Simulation summary

Sb2SSeTe (R3m); r2SCAN+D3(BJ); heat of formation -0.23 eV per atom
Ta5NbC3N3 (Amm2); PET-OMAD-S (machine-learned potential); Hill shear modulus 156.7 GPa; Hill-averaged Young's modulus 396.2 GPa; Poisson's ratio ν_H in the Hill approximation 0.264; aggregate compressional wave velocity V_P 6.175 km/s; S-wave velocity of the polycrystalline material 3.496 km/s; Debye temperature (elastic) 511.2 K
Ta2VC3 (I4/mmm), Nb_Ta center, doped with 25% niobium; RPBE (remark: doubtful: the k-mesh, or the interpolation on it, may be too coarse); D(E) averaged from about 0.4 eV below to about 0.4 eV above E_F 0.453 states/eV per atom
Cs3KAg2Bi2 (Pm); DFT (PBE); average electron effective mass 0.18 m_e
Nb2VCN2 (001) (I4/mmm), 13.4 Å thick film; DFT (PBEsol); computed energy band gap 0.00 eV
HfZrTi2N4 (I4/mmm), (100) surface, 8.8 Å film; DFT (PBE) (remark: doubtful: it includes the strain energy of another functional's geometry); E_surf 1.35 J/m^2
LiInBr2I2 (P2/m), two-dimensional (2D) nanosheet, 1 layer thick; DFT-LDA; ionization energy 6.65 eV
alpha-caesium perrhenate (001), 11.0 Å thick film; HSE06@PBE; computed direct band gap 5.912 eV
ScGaAl2O6 (R3); DFT (PBEsol); computed energy band gap 4.74 eV
Li2Fe2CS (P4mm), neutral O interstitial, 24-atom cell; PBE+U; D(E) averaged from about 0.4 eV below to about 0.4 eV above E_F 0.272 states/eV per atom
MgCdZn2O4 (Amm2); DFT-LDA; orientationally averaged effective hole mass (harmonic average) 0.533 m_e; Hill shear modulus 23.46 GPa; Hill-averaged Young's modulus 66.23 GPa; maximum phonon frequency at Γ (simulation cell) 606.3 cm-1; energy relative to the composition-weighted average of MgZnO2 and CdZnO2 in their Cmmm forms 13.45 meV per atom
InGaAl2N4 (I-4), V_Ga× center, 40-atom supercell, elemental reference states; r2SCAN meta-GGA; energy of formation 7.27 eV
BaSrZrTiO6 (Pmm2); rigid-ion Morse (force field) (remark: doubtful); Hill shear modulus 95.27 GPa; Hill-averaged Young's modulus 241.3 GPa; maximum phonon frequency at Γ (simulation cell) 899.9 cm-1; Poisson's ratio ν_H in the Hill approximation 0.266; aggregate compressional wave velocity V_P 7.267 km/s; S-wave velocity of the polycrystalline material 4.101 km/s
PdNiSi2 (100) (Pmn2_1), 10.1 Å thick film; DFT (PBE); nearest-neighbor distance averaged over all atoms 2.317 Å; extent of the slab's atomic coordinates along the surface normal 8.435 Å; minimum nearest-neighbour distance 2.219 Å
HfTiC2 (Pmmn), Mn_Ti center, substituted fraction x = 1/8; DFT (PBEsol) (remark: doubtful: a missing or small moment may come from starting with too little spin, or none); D(E) averaged from about 0.4 eV below to about 0.4 eV above E_F 0.323 states/eV per atom
hafnium(IV) silicate (F-43m), Ga_Si center, substituted fraction x = 1/4; DFT (PBE); substitution energy E_sub 5.84 eV
NbTi3O8 (Cmmm), V_O× center (site 2 of 3), supercell of 24 atoms; r2SCAN+rVV10; D(E) averaged from about 0.4 eV below to about 0.4 eV above E_F 0.483 states/eV per atom
AlGa2N3 (100) (Imm2), 9.5 Å thick film; HSE06@PBE; ionization energy 6.61 eV
Hf2SSe2Te (Pm); PBE+D3(BJ); volume 25.2 Å3/atom
Cu3Au-type Cu3Pt, Ag_Cu center, substituted fraction x = 1/24; DFT (PBEsol); D(E) averaged from about 0.4 eV below to about 0.4 eV above E_F 0.399 states/eV per atom
Si5CGe4 (R3m); DFT (PBEsol); cell length a 3.766 Å; lattice parameter c 46.39 Å
SnSiGe2 (R3m), In_Sn center, substituted fraction x = 1/7; rev-vdW-DF2; D(E) averaged from about 0.4 eV below to about 0.4 eV above E_F 0.135 states/eV per atom
AuCdSn2, (10-10) film, about 12 Å thick (on the ordered crystal's own axes), with Si for the outermost Sn; PW91; work function Φ 4.45 eV
Ga2Al2PAs3 (11-20) (R3m), 9.8 Å thick film; DFT-LDA; E_surf 0.89 J/m^2
HfRuB (P-62m); DFT-LDA; computed energy band gap 0.00 eV
Ni2GeSi (010) (Pmc2_1), 16.8 Å thick film; DFT-LDA; D(E) averaged from about 0.2 eV below to about 0.2 eV above E_F 0.424 states/eV per atom
L10 AgAu; DFT (PBEsol); volume 16.7 Å3/atom
ε-titanium(II) hydride (101) (I4/mmm), 10.1 Å thick film; DFT (PBEsol); E_surf 1.53 J/m^2
La2AuAgAl6 (Cmm2); DFT (PBEsol); D(E) averaged from about 0.4 eV below to about 0.4 eV above E_F 0.286 states/eV per atom
BaSr2Hf3O9 (P4/mmm), V_Hf× center (site 1 of 2), supercell of 30 atoms; DFT (PBEsol); computed largest eigenvalue gap in the neighborhood of the Fermi level 3.331 eV; computed ε(lowest unoccupied) − ε(highest occupied) 0.000 eV
CdZn3S4 (P3m1); DFT (PBE); cell length a 3.920 Å; lattice parameter c 12.96 Å
Sb2Te3 (Pnma), sheet, 1 layer; HSE06@PBE; EA 3.82 eV